Calculated properties

When the third transition state in the aqueous cleavage of the Si-N bond of Si(NH2)3-NHSiH3 (a cluster model of silicon nitride) by HF with HCl (3 further explicit waters, etchant at 1 mol/L, its parts already together, associative path; at this point: 2 H transfers) is calculated with ωB97M-V/SMD//B3LYP-D4, the Si-N Wiberg bond order (bond to the leaving group) is 0.67, the intrinsic atomic orbital charge on the central Si is 1.76 e and the intrinsic atomic orbital charge on the leaving N is -1.20 e. We ran B3LYP-D4/C-PCM on the first transition state in the aqueous cleavage of the Si-O bond of Si((CH2)3NH2)(OH)2-OSiH3 (a cluster model of a low-k film or a silane's monolayer) by HF2⁻ (3 further explicit waters, etchant at 1 mol/L, associative path; at this point: Si-F forms) and found that its Si-O distance (bond to the leaving group) is 1.684 Å, its magnitude of the imaginary frequency is 155 cm-1, its Si-F distance (forming bond) is 2.216 Å and its angle between the forming bond and the bond to the leaving group is 173 degrees. We ran r2SCAN+rVV10//rev-vdW-DF2 on RuH2(PF3)2 on Al-terminated RuAl(100) with 7.4 preadsorbed Al atoms per nm² (1.07 nm² of surface per periodic cell) (remark: the same calculation in rev-vdW-DF2 missed its lab check on clean surfaces) and found that its formation energy (against Ru(s), HF(g), PH3(g) and H2(g)) is -7.19 eV. When amorphous Cu65Al35 (a-Cu65Al35) (generated by melt quenching) is calculated with GGA-PBEsol (remark: one sample is partly crystalline; a learned potential made the glass), the density of states at the Fermi level is 0.23 states/(eV atom). We ran ωB97X-D3(BJ) on the first-order saddle point along the gas-phase silylation pathway from Rh(CH2CHCH2)(CO)2 + SiH4 to Rh(SiH3)(CO)2 + CH3CHCH2 (step 1 of the 2-step path with 2S+1 = 1) and found that its magnitude of the imaginary frequency is 110 cm-1, its Rh-H distance (additional bond between the two reactants) is 1.82 Å, its Rh-H Mayer bond order (additional bond between the two reactants) is 0.27 and its total Hirshfeld charge on the first reactant's atoms is 0.06 e. We ran transition-state theory on rev-vdW-DF2//r2SCAN+rVV10 on MoOCl4 adsorbed on O-terminated TiN(111) with 1 ML O on the sites of the next N layer and H on 1/3 of the O atoms (lateral cell area 0.93 nm², under 10 Pa of gas) (remark: not checked against measurements; includes a rearrangement of the surface) and found that its log10 of the equilibrium fractional coverage by the intact molecule, ignoring reactions (250 °C) is -0.5. We ran r2SCAN+rVV10 on the reaction HF(g) → HF(surface, split or whole) on HF-covered AlN(10-10) (4.3 HF/nm², initially bare) (simulation cell with a 0.93 nm² cross-section parallel to the surface) (remark: not checked against measurements) and found that its mean reaction energy (from zero up to this coverage) is -3.81 eV and its mean reaction energy (from 3.2 per nm² up to this coverage) is -3.94 eV. We ran HSE06 on r2SCAN geometries on an O atom (bonded to 3 In and 1 Zn; 3.83 Å from the defect) at an O vacancy holding two H (charge +2; as one H on metal and a hydroxyl; the missing O was bonded to 4 In and 1 Zn; nearest metals Zn at 2.0 Å, In at 2.3 Å, In at 2.6 Å, In at 2.7 Å and In at 2.8 Å) in amorphous In-Zn oxide (In:Zn = 5:1) (remark: such values missed their lab check; a learned potential made the glass) and found that its quadrupole coupling C_Q of ¹⁷O is 1.64 MHz. When the dissociation step SiCl3CH3(a) → CH3(a) + SiCl3(a) on the Si-terminated (10-11) slab of hexagonal MoSi2 is calculated with rev-vdW-DF2, the C-Si distance in the transition state (breaking bond) is 2.50 Å, the magnitude of the transition state's imaginary frequency (rigid slab) is 351 cm-1, the net Bader charge on the adsorbate in the transition state is -0.39 e and the zero-point correction to the forward barrier is -0.07 eV. When a free-standing 0.44 nm thick (100) film of CoSi2 (Fm-3m) (3 atomic layers, both faces Si-terminated) is calculated with RPBE on rescaled r2SCAN geometries (remark: not checked against measurements), the excess energy over the bulk crystal (0 K, surplus atoms referred to diamond Si) is 0.596 eV/atom and the excess energy per nominal surface area (0 K, surplus atoms referred to diamond Si) is 1.65 J/m². When a S substitutional next to the C interstitial in c-silicon (charge +1, spin 1/2, about Cs symmetry, nucleus: S with 1 C at 1.74 Å and 2 Si at 2.26 Å, part of the defect, 1.74 Å from the atom with the most spin) is calculated with PBEsol on HSE06 geometries (remark: another electronic state than HSE06's; the isotropic part lacks core polarization), the isotropic ³³S hyperfine coupling a is -0.83 MHz and the axial ³³S hyperfine coupling b (A∥ = a + 2b) is -0.16 MHz. When HfO2 + 12.5 at.% Al + 12.5 at.% Nb (cation basis), orthorhombic Pbca, antipolar (zero external stress, random alloy modelled by one Hf24Al4Nb4O64 SQS) is calculated with HSE06 on r2SCAN+rVV10 geometries (remark: not checked against measurements), the calculated band gap (counting any defect levels) is 4.39 eV. We ran HISS + one-dimensional multiphonon theory with HSE06 coupling on W on Ga's site in InGaZnO4 (P2/m) (with its cations ordered, net spin 0 μB at charge +3 and 1 μB at charge +2) (remark: from an extrapolated curve; other routes probably dominate; such values missed their lab check badly, and real capture can be far faster) and found that its direct multiphonon capture cross-section at 300 K (electron capture at charge +3) is 8.4e-16 cm². We ran ωB97M-V//r2SCAN+rVV10 on the reaction O-H* + SiMe3(NC4H8) → O-SiMe3* + pyrrolidine (first ligand exchange) on amorphous SiO2 with 4.1 OH per nm² (1.45 nm² cell) (remark: not checked against measurements; one patch of a glass that a learned potential made) and found that its adsorption energy before reaction (negative if bound) is -1.16 eV, its reaction energy (from the separated reactants to the separated products) is -0.98 eV, its reaction energy (from the separated reactants to the adsorbed products, before desorption) is -1.86 eV and its desorption energy of the gaseous product is 0.88 eV. We ran optB88-vdW//r2SCAN+rVV10 on the reaction O-H* + RuCpEt(CO)2 → O-Ru(C5H5)(CO)2* + C2H6 (RuCpEt(CO)2 = dicarbonyl(cyclopentadienyl)(ethyl)ruthenium) on a-Al2O3 with an OH site density of 7.2 sites/nm² (cell footprint 1.11 nm²) (remark: r2SCAN+rVV10 missed its lab check on barriers; includes a surface proton's move; one patch of a glass that a learned potential made; the saddle may be that of another motion; the slab has a lower form) and found that its activation barrier (from the adsorbed state) is 1.64 eV. We ran r²SCAN on phosphorus at the Σ9 (114)[1-10] symmetric tilt grain boundary in bcc tungsten (solute replacing W at 1.3 Å from the GB plane, coverage of 1 atom per 0.85 nm²) (remark: this method missed its lab check) and found that its segregation energy from a substitutional site in bulk W (negative if bound) is -1.57 eV.